DFT results

| Compound | Symmetry | Functional | Result |
|---|---|---|---|
| Y<sub>4</sub>N<sub>3</sub> | R-3m | DFT-r2SCAN | electrical resistivity due to phonon scattering at room temperature along the least resistive direction 21.44 μΩ-cm |
| Sn<sub>2</sub>Te<sub>3</sub> | P-3m1 | DFT-PBEsol | electrical resistivity due to phonon scattering at room temperature along the least resistive direction 28.77 μΩ-cm; resistivity anisotropy ρ<sub>max</sub>/ρ<sub>min</sub> 1.43; phonon contribution to the electrical resistivity at 77 K (Ziman formula) 8.09 μΩ-cm; temperature coefficient of resistivity (TCR) due to electron-phonon scattering at room temperature 0.340 % per K; electron mean free time in the Drude model at room temperature 7.2 fs; DFT-PBEsol intraband plasma frequency 4.33 eV |
| TiVC<sub>2</sub> | R-3m | DFT-PBEsol | electrical resistivity due to phonon scattering at room temperature along the least resistive direction 20.61 μΩ-cm; resistivity anisotropy ρ<sub>max</sub>/ρ<sub>min</sub> 1.12; phonon contribution to the electrical resistivity at 77 K (Ziman formula) 1.19 μΩ-cm; temperature coefficient of resistivity (TCR) due to electron-phonon scattering at room temperature 0.487 % per K; electron mean free time in the Drude model at room temperature 9.7 fs; DFT-PBEsol intraband plasma frequency 4.76 eV |
| Mn<sub>2</sub>Co<sub>3</sub>Al | P-3m1 | DFT-PBEsol | electrical resistivity due to phonon scattering at room temperature along the least resistive direction 45.83 μΩ-cm; mean current spin polarization ⟨P⟩ (e-ph scattering only) 100 %; abs(mean current spin polarization), e–ph scattering only 100 %; phonon-limited current spin polarization P, maximized over direction 100 % |
| Hf<sub>3</sub>ZnN | Cmcm | DFT-PBEsol | electrical resistivity due to phonon scattering at room temperature along the least resistive direction 26.67 μΩ-cm; resistivity anisotropy ρ<sub>max</sub>/ρ<sub>min</sub> 4.77; phonon contribution to the electrical resistivity at 77 K (Ziman formula) 8.75 μΩ-cm; temperature coefficient of resistivity (TCR) due to electron-phonon scattering at room temperature 0.363 % per K; electron mean free time in the Drude model at room temperature 7.8 fs; DFT-PBEsol intraband plasma frequency 3.55 eV |
| NiSi2 | Fm-3m | DFT-r2SCAN | electrical resistivity due to phonon scattering at room temperature along the least resistive direction 11.69 μΩ-cm |
| Li2BaMg2Ge2 | R-3m | DFT-PBEsol | electrical resistivity due to phonon scattering at room temperature along the least resistive direction 68.62 μΩ-cm; resistivity anisotropy ρ<sub>max</sub>/ρ<sub>min</sub> 1.06; phonon contribution to the electrical resistivity at 77 K (Ziman formula) 12.15 μΩ-cm; temperature coefficient of resistivity (TCR) due to electron-phonon scattering at room temperature 0.363 % per K; electron mean free time in the Drude model at room temperature 27.6 fs; DFT-PBEsol intraband plasma frequency 1.59 eV |
| rock-salt HoSe | Fm-3m | DFT-PBEsol | electrical resistivity due to phonon scattering at room temperature along the least resistive direction 26.85 μΩ-cm; resistivity anisotropy ρ<sub>max</sub>/ρ<sub>min</sub> 1.00; phonon contribution to the electrical resistivity at 77 K (Ziman formula) 5.87 μΩ-cm; temperature coefficient of resistivity (TCR) due to electron-phonon scattering at room temperature 0.342 % per K; electron mean free time in the Drude model at room temperature 4.0 fs; DFT-PBEsol intraband plasma frequency 6.77 eV |
| 1H-CaAlSi | - | DFT-r2SCAN | electrical resistivity due to phonon scattering at room temperature along the least resistive direction 35.58 μΩ-cm |
| MoRu7 | P-6m2 | DFT-r2SCAN | electrical resistivity due to phonon scattering at room temperature along the least resistive direction 11.19 μΩ-cm |
| Nb<sub>3</sub>Se<sub>2</sub> | I4/mmm | DFT-PBEsol | electrical resistivity due to phonon scattering at room temperature along the least resistive direction 16.73 μΩ-cm; resistivity anisotropy ρ<sub>max</sub>/ρ<sub>min</sub> 10.73; phonon contribution to the electrical resistivity at 77 K (Ziman formula) 3.49 μΩ-cm; temperature coefficient of resistivity (TCR) due to electron-phonon scattering at room temperature 0.365 % per K; electron mean free time in the Drude model at room temperature 11.6 fs; DFT-PBEsol intraband plasma frequency 4.20 eV |
| Al<sub>2</sub>Ti<sub>5</sub>N<sub>3</sub> | R-3m | DFT-r2SCAN | electrical resistivity due to phonon scattering at room temperature along the least resistive direction 35.37 μΩ-cm |